compound & space group & functional & result \\
\hline
AgPbF$_4$ & I4/mcm & r2SCAN & energy separation to the next valence band of the same spin 0.00 eV \\
ThNb3O9 & P21/m & r2SCAN & DOS at the Fermi level 0.10 per eV per atom \\
Ir2ZrAl & P4/mmm & r2SCAN & reflectance dip wavelength 660 nm; R at the reflectance dip 43 % \\
KGd(CO$_3$)$_2$ & C2/c & r2SCAN & pressure coefficient of the band gap dE_g/dP 67.1 meV/GPa; theoretical bandgap volume deformation potential α$_V$ -3.52 eV; theoretical derivative of the smallest direct gap with respect to ln V -3.64 eV; logarithmic volume derivative of the magnetic moment 0.01; K 52.4 GPa \\
Mn$_3$Fe & Cmcm & r2SCAN & net magnetic moment μ 1.28 μ_B/atom \\
Eu$_3$Re$_2$O$_{10}$ & C2/m & r2SCAN & size of the spin moment per europium atom with spin-orbit interaction included 6.18 μB; total m$_s$ (with SOC) 18.93 μB per formula unit \\
Tl3B3S10 & P-1 & HSE06 & theoretical band gap 2.71 eV \\
RbLi₂Cd₂F₇ & I4/mmm & r2SCAN shifted to the HSE06 gap & absorption threshold for vertical transitions at α = 1 μm⁻¹ 7.05 eV; theoretical absorption onset relative to the band gap 1.61 eV; absorption threshold for vertical transitions at α = 10 μm⁻¹ 7.49 eV; direct optical absorption coefficient α at λ = 589 nm 0.00 per μm; ideal solar cell efficiency for a 0.5 μm thick absorber with direct absorption only 0.0 % \\